Relaxed structures from a DFT study of an ordered monolayer of the phosphonic acid C11H25O3P (R-PO(OH)2 → RPO3H* + H*, R = undecyl, H* on a surface anion) on bare GaN(10-10)

They can include metastable forms, forms that only their symmetry keeps from distorting, and reference structures, such as a clean host or a free molecule. Many lattices were held, and may come from another functional. Learned potentials proposed many of the starting structures, and made any amorphous part.

A slab (22 C, 40 Ga, 50 H, 40 N, 6 O and 2 P atoms), relaxed in rev-vdW-DF2 with the first 40 atoms held:
160
Lattice="-13.6372 -1.5158 0 -0.3234 -6.0632 0 0 0 48" pbc="T T F"
N -5.444 -6.62 1
N -13.497 -5.104 1
N -2.652 -5.104 1
N -10.705 -3.588 1
N -7.912 -2.072 1
Ga -12.642 -6.679 1.248
Ga -9.85 -5.163 1.248
Ga -7.057 -3.647 1.248
Ga -4.265 -2.131 1.248
Ga -1.473 -0.616 1.248
Ga -4.343 -5.317 1.797
Ga -12.396 -3.802 1.797
Ga -1.551 -3.802 1.797
Ga -9.604 -2.286 1.797
Ga -6.812 -0.77 1.797
N -10.855 -6.64 1.881
N -8.063 -5.125 1.881
N -5.271 -3.609 1.881
N -13.324 -2.093 1.881
N -2.479 -2.093 1.881
N -4.051 -5.856 3.729
N -12.104 -4.341 3.729
N -1.259 -4.341 3.729
N -9.312 -2.825 3.729
N -6.519 -1.309 3.729
Ga -11.179 -6.043 3.779
Ga -0.334 -6.043 3.779
Ga -8.387 -4.527 3.779
Ga -5.595 -3.012 3.779
Ga -2.803 -1.496 3.779
N -12.261 -7.38 4.649
Ga -5.745 -6.065 4.622
N -9.469 -5.864 4.649
Ga -2.953 -4.549 4.622
N -6.677 -4.348 4.649
Ga -11.006 -3.033 4.622
Ga -0.161 -3.033 4.622
N -3.885 -2.832 4.649
Ga -8.214 -1.517 4.622
N -1.093 -1.316 4.649
Ga -12.569 -6.817 6.513
N -5.452 -6.61 6.504
Ga -9.782 -5.293 6.512
N -13.487 -5.094 6.49
N -2.65 -5.104 6.484
Ga -6.98 -3.794 6.525
N -10.721 -3.583 6.494
Ga -4.195 -2.261 6.511
N -7.915 -2.076 6.485
Ga -1.39 -0.753 6.513
N -10.878 -6.609 7.447
Ga -4.345 -5.287 7.401
N -8.091 -5.109 7.433
Ga -1.55 -3.785 7.396
N -5.269 -3.571 7.446
Ga -9.618 -2.269 7.41
N -2.488 -2.069 7.433
Ga -6.844 -0.761 7.414
Ga -12.4 -3.794 7.457
N -13.332 -2.075 7.456
N -1.251 -4.342 9.219
N -9.318 -2.817 9.229
Ga -11.173 -6.053 9.301
Ga -0.329 -6.043 9.302
N -4.03 -5.89 9.287
Ga -8.365 -4.507 9.315
N -12.106 -4.346 9.348
Ga -5.615 -3.046 9.345
Ga -2.786 -1.534 9.283
N -6.534 -1.34 9.308
Ga -5.823 -5.944 9.941
N -9.463 -5.87 10.168
Ga -2.932 -4.561 10.165
N -6.679 -4.36 10.155
Ga -0.179 -3.061 10.237
Ga -10.969 -3.035 10.238
N -3.87 -2.859 10.179
Ga -8.245 -1.533 10.219
N -11.929 -1.337 10.205
N -1.078 -1.338 10.182
H -9.623 -5.565 11.145
H -12.405 -7.082 11.18
H -3.892 -2.615 11.187
H -1.297 -1.056 11.155
O -13.802 -5.36 11.936
O -2.409 -5.097 11.862
O -10.337 -3.521 11.912
O -8.173 -2.106 11.96
H -7.764 -4.58 12.328
P -1.575 -4 12.679
O -2.314 -2.693 12.742
P -9.451 -2.534 12.817
H -8.844 -5.648 13.271
C -8.07 -4.864 13.348
O -10.235 -1.362 13.311
H -0.449 -0.687 13.28
H -6.415 -6.225 13.372
H -12.973 -7.316 13.753
C -6.832 -5.442 14.037
C -8.692 -3.631 14.035
H -6.049 -4.661 14.122
C -0.028 -0.034 14.068
C -1.234 -4.849 14.225
H -12.819 -4.139 14.385
H -4.493 -1.326 14.358
H -7.927 -3.019 14.547
H -2.228 -5.122 14.625
H -9.448 -3.907 14.786
H -0.787 -4.127 14.927
H -11.583 -3.078 15.048
H -5.651 -2.479 15.035
H -7.891 -6.829 15.293
C -12.578 -3.508 15.263
H -3.239 -3.083 15.332
C -4.891 -1.719 15.31
C -7.112 -6.051 15.41
C -13.583 -2.361 15.364
H -11.741 -6.139 15.493
H -0.949 -1.244 15.607
C -3.744 -2.412 16.048
C -5.884 -6.656 16.1
H -7.55 -5.278 16.068
H -10.495 -5.075 16.117
H -13.299 -1.695 16.201
H -5.136 -5.861 16.284
H -2.986 -1.658 16.337
C -11.48 -5.513 16.367
C -12.494 -4.38 16.519
H -10.202 -2.018 16.485
H -13.493 -4.8 16.755
H -2.829 -4.873 16.873
H -9.293 -6.961 17.054
H -5.079 -3.783 17.068
H -5.863 -0.966 17.096
C -4.151 -3.218 17.287
H -8.934 -3.993 17.35
H -12.224 -3.747 17.387
C -9.904 -1.405 17.357
C -11.3 -6.405 17.598
C -3.057 -4.196 17.719
H -7.64 -2.881 17.81
H -12.261 -6.89 17.859
H -2.119 -3.638 17.916
H -4.396 -2.543 18.129
C -8.551 -3.384 18.19
H -1.848 -0.702 18.415
H -11.025 -5.783 18.472
C -9.599 -2.323 18.54
H -4.366 -5.563 18.76
C -3.405 -5.045 18.941
H -10.525 -2.825 18.88
H -7.439 -5.057 19.055
C -2.32 -6.074 19.262
C -8.182 -4.3 19.355
H -9.242 -1.72 19.398
H -1.353 -5.581 19.457
H -9.068 -4.833 19.737
H -3.571 -4.385 19.813
H -2.252 -0.615 20.147
H -7.753 -3.724 20.192
